DFT results

Ca2Mg3Ga [R-3m, rhombohedral] | hybrid DFT (HSE06) | compression modulus: 34 GPa
RbScGaF7 [Amm2, orthorhombic] | DFT (r2SCAN) | compression modulus: 93 GPa